## CHNH(ads) → CH(ads) + NH(ads) on Ru(101̄5)
optB88-vdW//rev-vdW-DF2 results
remark: not checked against measurements
ΔE of reaction with adsorbates at infinite separation: -0.55 eV

## Rh(CH₂CHCH₂)(CO)₂(ads) → Rh(CH₂CHCH)(CO)₂(ads) + H(ads) on the Rh(111) surface
r2SCAN+rVV10//rev-vdW-DF2 results
remark: this method puts whole depositions too far uphill; the slab's lower magnetic state isn't used
ΔE of reaction with adsorbates at infinite separation: -0.32 eV

## Si(100)-(2×1):Cl with one Cl on each dimer atom, etch step (*Si)2SiCl2 → the surface without it + SiCl2(g) (SiCl2 leaving; once the site has reacted with 1 HCl), surface unit cell of 1.18 nm²
HSE06-D3(BJ)//r2SCAN+rVV10 results
remark: r2SCAN+rVV10 missed its lab check on desorption; includes the strain of a crowded layer
ΔE to the separated products: 3.13 eV
energy of the desorbed gaseous product relative to its adsorbed state: 0.79 eV

## SiOCH model surface of methylated a-SiO₂ (2.8 Si-CH₃/nm², 1.4 OH/nm²), reaction O-H* + Ge2H6 → O-GeH2(GeH3)* + H2, 1.45 nm² surface unit cell
r2SCAN+rVV10 results
remark: not checked against measurements; one patch of a glass that a learned potential made; the slab may have a lower form
reaction energy from the separated reactants to the adsorbed products: -0.43 eV
reaction energy from the separated reactants to the separated products: -0.38 eV
energy cost of desorbing the volatile by-product: 0.05 eV

## the reaction COH* → CO* + H* on Al/Rh-terminated RhAl(110)
optB88-vdW//rev-vdW-DF2 results
remark: not checked against measurements
ΔE of reaction with adsorbates at infinite separation: -1.55 eV

## dissociation of adsorbed CH₄ into CH₃* and H* on Si-terminated Mo₅Si₃(110)
r2SCAN+rVV10//rev-vdW-DF2 results
remark: not checked against measurements
ΔE of reaction with adsorbates at infinite separation: -0.37 eV

## amorphous Si3N4 with 4.3 F and 4.3 NH per nm², reaction F* + HfCp(NMe2)3 → NMe2* + Hf(C5H5)F(NMe2)2 (HfCp(NMe2)3 = (cyclopentadienyl)tris(dimethylamido)hafnium), 1.16 nm² cell
rev-vdW-DF2//r2SCAN+rVV10 results
remark: not checked against measurements; its edge-sharing tetrahedra may be unusually reactive; one patch of a glass that a learned potential made; the product isn't quite the equation's; the slab has a lower form
reaction energy from the separated reactants to the separated products: -0.63 eV

## loss of one Cl atom from adsorbed Al(C₂H₅)₂Cl to the Al/Ni-terminated NiAl(110) surface, leaving Al(C₂H₅)₂* and Cl*
rev-vdW-DF2 results
remark: this method puts whole depositions too far uphill
ΔE of reaction with adsorbates at infinite separation: 0.17 eV

## dissociation step *CCHCHCC → *CHCHCC + *C on the (110) facet of IrAl terminated by both Al and Ir
r2SCAN+rVV10//rev-vdW-DF2 results
remark: not checked against measurements
ΔE of reaction with adsorbates at infinite separation: 0.74 eV

## reaction Mo(CH₃)F₅* + H* → MoF₅* + CH₄* on the Mo(321) surface
RPBE//rev-vdW-DF2 results
remark: this method puts whole depositions too far uphill
ΔE of reaction with adsorbates at infinite separation: -1.06 eV

## OH-terminated amorphous Al₂O₃ (7.2 OH nm⁻²), reaction [C4H12NSi]* + Mo(PhEt)2 → [C4H12NSi]Mo(PhEt)* + PhEt (Mo(PhEt)2 = bis(ethylbenzene)molybdenum) at a full inhibitor layer of bis(dimethylamino)dimethylsilane (bound by SiMe2(NMe2)2 + H* → SiC4H12N* + C2H7N; 1.8 per nm²), 1.11 nm² surface unit cell
HSE06-D3(BJ)//r2SCAN+rVV10 results
remark: not checked against measurements; one patch of a glass that a learned potential made; the slab has a lower form
reaction energy from the separated reactants to the separated products: 1.94 eV

## scission of surface-bound C₂H₅ into surface-bound CH₃ and CH₂ on the Co/Si termination of CoSi(100)
optB88-vdW//rev-vdW-DF2 results
remark: not checked against measurements
ΔE of reaction with adsorbates at infinite separation: 0.25 eV